DFT results

When the $\mathrm{F_{i}}$–$\mathrm{Cd_{Ga}}$ pair in wurtzite GaN (P6$_{3}$mc, hexagonal) (minimum-energy configuration at every charge state) is calculated with HSE (remark: the spin is unsure; not checked against measurements), the lowest principal elastic dipole moment at charge 0 (positive sign: defect expands the lattice) is 19.5 eV, the second-largest principal component of the elastic dipole tensor for charge state 0 (positive if the defect expands the lattice) is 20.7 eV and the elastic dipole tensor, max. principal value (q = 0, > 0 for expansion) is 31.6 eV.

When Janus monolayer NbOFCl of NbOI$_{2}$ type with F on top and Cl on the bottom (paraelectric phase, on the ferroelectric lattice) is calculated with GGA-PBEsol (remark: not checked against measurements), the relative energy (polar phase set to zero) is 11.71 meV per 8-atom cell.

We ran rev-vdW-DF2 on interstitial chlorine just below the Co/Si-terminated (100) surface of CoSi (Cl areal density 1.3 nm⁻², energetically preferred site between 2.15 and 4.3 Å deep) (remark: metastable, as a structure with a displaced host atom lies over 1 eV lower) and found that its vibrational wavenumber of Cl in the frozen host (lowest of its three modes) is 311 cm⁻¹, its middle of the three vibrational frequencies of Cl (host atoms fixed) is 378 cm⁻¹ and its ν$_{max}$(Cl) (highest of 3 modes, fixed host) is 481 cm⁻¹.

We ran harmonic transition-state theory on optB88-vdW//rev-vdW-DF2 on the formation of CH$_{2}$OH* and H* from CH$_{3}$OH* on the Rh(211) slab with EtCp preadsorbed at a surface density of 1.7 nm⁻² (1.78 nm² of surface per periodic cell) (remark: the same calculation in rev-vdW-DF2 missed its lab check on clean surfaces' barriers) and found that its log10 of the forward rate constant in s⁻¹ at 200 °C is 6.3, its log10 of the forward rate constant in s⁻¹ at 300 °C is 7.2, its log10 of the forward rate constant in s⁻¹ at 400 °C is 7.9 and its log₁₀(k_−1/s⁻¹), reverse step, per site with θ = 1 for each reacting adsorbate, T = 300 °C is 5.5.

We ran ωB97M-V//r2SCAN+rVV10 on the etch reaction SnF4(s) + 2 CH3OH(g) → SnF2(OCH3)2(g) + 2 HF(g) of bulk solid phase of SnF$_{4}$ (I4/mmm) (remark: only r2SCAN+rVV10 has a lab check's verdict) and found that its overall reaction energy per removed atom is 2.43 eV.

When the reaction SiH2Cl* → SiH2* + Cl* (decomposition of an adsorbed fragment; the group's Cl moves to a surface Ge atom that is bonded to its site, and its Si atom bonds to a surface Ge atom that is bonded to its site) at neighbouring atoms of two dimers in one row (Ge-SiH2Cl and Ge-Cl) on Ge(001)-(2×1), bare except at the reaction site (cell cross-section 2.56 nm² parallel to the surface) is calculated with rev-vdW-DF2//r2SCAN+rVV10 (remark: r2SCAN+rVV10 missed its lab check on barriers; the reference surface relaxed to a lower form), the activation energy is 0.68 eV.

We ran r2SCAN with semicore states on an O atom (bonded to 2 Ga and 1 Zn at 1.85 to 1.96 Å) in a-GaZnO (Ga:Zn = 1:2) (quenched structure 4, no defects) (remark: such values missed their lab check; a learned potential made the glass) and found that its ¹⁷O quadrupolar coupling constant C_Q is 4.12 MHz.

We ran RPBE on PBEsol geometries on bismuth replacing platinum at the 60-degree (1/2)⟨110⟩ dislocation in Pt (Fm-3m, cubic) (b = 1/2⟨110⟩, ξ ∥ ⟨110⟩, (111) glide plane, defect repeated periodically every 8.3 Å along the line) (remark: the same calculation in r2SCAN missed its lab check in other metals) and found that its binding energy to the dislocation (positive = attractive) is 1.02 eV.

We ran r2SCAN on r2SCAN+rVV10 geometries on one HF molecule in As$_{2}$Se$_{3}$ with an amorphous structure (at the bottleneck of one simulation cell, centered 2.24 Å from the nearest atom of the unperturbed glass, shortest guest–host contact H···Se 2.04 Å) (remark: not checked against measurements; a learned potential made the glass; a lower path may be missing) and found that its bottleneck energy of the easiest permeation path through the glass, relative to the permeant in vacuum is 0.42 eV and its percolation barrier for diffusion through the glass, measured from the deepest site is 0.81 eV.

We ran RPBE on a single Mg adatom on TiN(111), with a full layer of O in the places of the next N (unreacted with the surface) (remark: the same calculation in r2SCAN+rVV10 missed its lab check; an idealized termination) and found that its energy released on adsorbing a free atom from vacuum (positive if exothermic) is 2.04 eV.

When the band of the bend of SnH bonded to three Si (2 modes per cell) at the reacting site after the step AsH3(g) → AsH2* + H* (at the two atoms of one dimer (bare Si and bare Sn)) on clean Si(001)-(2×1) surface (cell covering 2.4 square nanometres) is calculated with r2SCAN+rVV10 (remark: not checked against measurements; the product may have lower forms), the IR intensity per cell with the field normal to the surface is 0.3 km/mol.

We ran LAK on r2SCAN geometries on an H atom (of a hydroxyl; nearest O at 0.971 and 2.10 Å; its O has Ga at 2.03 Å (which has 5 O), Ga at 2.03 Å (5 O), In at 2.15 Å (6 O); H at 2.13 Å) at an O vacancy holding two H (charge +2; as one H on metal and a hydroxyl; the missing O was bonded to 2 In and 1 Ga; nearest metals Ga at 1.9 Å, In at 2.7 Å, Ga at 3.0 Å, Ga at 3.2 Å and In at 3.4 Å) in a-InGaO (In:Ga = 1:2) (remark: such values missed their lab check, which had only other elements; a learned potential made the glass) and found that its ²H C_Q is 0.275 MHz and its electric field gradient asymmetry parameter is 0.07.

When the aqueous cleavage of the Ge-Ge bond of Ge(GeH3)(OH)2-GeH3 (a cluster model of germanium) by OH⁻ (2 further explicit waters, etchant at 1 mol/L, associative path) is calculated with LC-ωPBE-D3(BJ)/SMD//B3LYP-D4 (remark: this method missed its lab check; ωB97M-V's barriers for Ge and SiGe are far above those from measured etch rates), the free energy of activation ΔG$_{act}$ (25 °C, max. rise from reactants or any prior minimum) is 70.4 kJ/mol and the log10 of the Eyring rate constant per bond (s⁻¹) at 25 °C and 1 M etchant is 0.5.

We ran r2SCAN on HSE06 geometries on the $\mathrm{v_{O}}$–$\mathrm{v_{O}}$ pair in GaInO$_{4}$Zn (P2/m, monoclinic) (Ga and Zn ordered in rows, charge +1, spin 1/2, on the O site with 3 In and 1 Zn at a mean 2.12 Å and the O site with 3 In and 1 Zn at a mean 2.12 Å, about C2h symmetry, nucleus: O with 2 Ga at 1.90 to 1.91 Å and 1 Zn at 1.95 Å, 3.21 Å from the atom with the most spin, mean of 2 alike) (remark: this charge is never the stable one; in a test radical the isotropic part was over 25% off the all-electron value) and found that its isotropic part of the ¹⁷O hyperfine tensor is -25.6 MHz and its uniaxial hyperfine constant b of the oxygen-17 nucleus (A∥ = a + 2b) is -3.23 MHz.

We ran LAK ΔSCF on r2SCAN geometries on an In atom (with a share of the trapped electrons; neighbours O at 2.06, 2.09 and 2.13 Å; nearest metal Zn at 2.76 Å; 1.78 Å from the defect) at an O vacancy (charge 0; the missing O was bonded to 1 In and 2 Zn; nearest metals Zn at 1.6 Å, Zn at 1.7 Å, In at 1.8 Å, Zn at 2.8 Å and In at 3.0 Å) in amorphous oxide with a metal composition of In:Ga:Zn = 1:1:4 (remark: not checked against measurements; a learned potential made the glass) and found that its In 3d XPS binding energy shift vs. the mean over In atoms in the defect-free film is -0.60 eV.

When an In atom (bonded to 5 O; 3.38 Å from the defect) at an O vacancy holding one H (charge +1; as H on metal; the missing O was bonded to 3 In and 1 Ga; nearest metals In at 2.1 Å, Ga at 2.2 Å, In at 2.2 Å, In at 2.5 Å and In at 3.4 Å) in a-InGaO (In:Ga = 3:1) is calculated with HSE06 on r2SCAN geometries (remark: such values missed their lab check, which had only other elements; a learned potential made the glass), the ¹¹⁵In NMR quadrupolar coupling parameter C_Q is 303 MHz.